First-principles data

| Crystal | Symmetry | Case | lab value | Theory | Remark | Result |
|---|---|---|---|---|---|---|
| Ag$_2$SnH$_6$ | Fm$\bar{3}$m, No. 225 | - | - | r²SCAN+SOC | - | volume 11 Å³ per atom |
| MgNbPt2 | P4/mmm | - | - | LDA | - | density of states within about 0.2 eV of the Fermi level 0.365 states/eV per atom; shear modulus (Hill average) 102.0 GPa; Young's modulus (Hill average) 259.8 GPa; elastic constant C11 364.8 GPa; elastic constant C12 82.31 GPa; elastic constant C13 143.2 GPa |
| Zn$_6$SeTe$_5$ | P$\bar{4}$m2, No. 115 | - | - | PBEsol | - | formation energy -0.4 eV per atom |
| Sc3S2 | R-3m | +1.2% uniaxial strain along [0001] | - | r2SCAN | - | lattice constant a 3.580 Å; lattice constant c 26.61 Å; density 3.356 g/cm³; mean distance to the nearest neighbour 2.594 Å; shortest distance from S to its first shell of neighbours 2.587 Å; longest distance from S to its first shell of neighbours 2.604 Å |
| purple plague (AuAl$_2$) | Fm$\bar{3}$m, No. 225 | -1.2% biaxial strain in the (001) plane | - | PBEsol | - | density of states within about 0.2 eV of the Fermi level 0.303 states/eV per atom; mean Fermi velocity 10.76 10⁵ m/s; energy relative to the unstrained cell 1.828 meV/atom; mean in-plane stress, positive in tension -1.389 GPa |
| PtNiGe2 | Pmc21 | - | - | N12 | - | density of states within about 0.2 eV of the Fermi level 0.295 states/eV per atom |
| ordered GaAs$_{0.5}$Sb$_{0.5}$ | Cm, No. 8 | -1.5% uniaxial strain along [100] | unstrained GaAs0.5Sb0.5 (alloy, F-43m): band gap 0.81 eV | HSE06 | - | theoretical smallest direct gap 0.888 eV |
| CdMg$_4$SSe$_4$ | I$\bar{4}$m2, No. 119 | - | - | PBEsol | without LO-TO splitting | highest zone-center phonon 347 cm⁻¹ |
| Zr$_2$TiC$_3$ | I4/mmm, No. 139 | - | - | MS0 | - | volume 12 Å³ per atom |
| MgB$_2$C$_2$ | Pnnm, No. 58 | +5.4% shear strain between [010] and [001] | - | LDA | - | energy relative to the unstrained cell 5.520 meV/atom; shear stress 3.672 GPa |
| ordered Ga$_{0.5}$Al$_{0.5}$N | Pmmn, No. 59 | -2% biaxial strain in the (100) plane | - | PBEsol | - | theoretical band gap 2.3 eV |
| Rb$_2$YScSe$_4$ | P2/m, No. 10 | - | - | PET-OMAD-S (machine-learned potential) | without LO-TO splitting | highest zone-center phonon 242 cm⁻¹ |
| hexagonal close-packed argon | - | - | - | PBEsol+D3(BJ) | without LO-TO splitting | highest zone-center phonon 71 cm⁻¹ |
| Sr2Cu | I4/mmm | - | - | PBEsol | - | resistivity times mean free path, ρλ (along c) 15.10 10⁻¹⁶ Ω m²; Poisson's ratio (Hill average) 0.262; longitudinal speed of sound in a polycrystal 3.068 km/s; transverse speed of sound in a polycrystal 1.742 km/s; elastic Debye temperature 179.5 K |
| AgAu | P4/nmm, No. 129 | on the lattice of AgIn | - | PBEsol | - | mean distance from the Au site to its 12 nearest neighbours 3.034 Å |
| ZrAuCu$_4$ | F$\bar{4}$3m, No. 216 | - | - | PET-OMat-S (machine-learned potential) | - | lowest optical phonon at the zone centre (negative if imaginary) 100.1 cm⁻¹ |
| MgTa$_2$Sn | P4/mmm, No. 123 | - | - | rMS-RPBEl | - | density of states within about 0.2 eV of the Fermi level 0.395 states/eV per atom; mean Fermi velocity 4.674 10⁵ m/s |
| BeS | P-3m1 | - | BeS (sphalerite, F-43m): formation enthalpy -56.1 kcal/mol (powder) | r²SCAN+D3(BJ) | - | formation energy -1.1 eV per atom |
| ordered Mg$_{0.4}$Zn$_{0.6}$Se | R3m, No. 160 | - | - | PBEsol | without LO-TO splitting | highest zone-center phonon 325 cm⁻¹ |
| ZrS (zirconium monosulfide) | I4$_1$md, No. 109 | - | - | CHGNet 0.3.0 (machine-learned potential) | without LO-TO splitting | highest zone-center phonon 249 cm⁻¹ |
| RbLi2Sb | R-3m | - | - | LDA | - | hole mass (harmonic mean over directions) 0.263 m_e |
| Al$_5$NP$_4$ | I$\bar{4}$, No. 82 | - | - | PET-OMAD-S (machine-learned potential) | - | elastic constant C44 66.83 GPa; Poisson's ratio (Hill average) 0.284; Vickers hardness (empirical estimate) 7.489 GPa; longitudinal speed of sound in a polycrystal 8.055 km/s; transverse speed of sound in a polycrystal 4.423 km/s; elastic Debye temperature 561.5 K |
| CaSrSTe | R3m, No. 160 | - | - | PBEsol | - | elastic constant C13 31.40 GPa; elastic constant C33 76.17 GPa; elastic constant C44 37.30 GPa; Poisson's ratio (Hill average) 0.239; longitudinal speed of sound in a polycrystal 4.512 km/s; transverse speed of sound in a polycrystal 2.641 km/s |
| Cd$_3$SnS$_2$Te$_2$ | P3m1, No. 156 | at 6 GPa | - | evGW@r²SCAN | - | theoretical band gap 1.1 eV |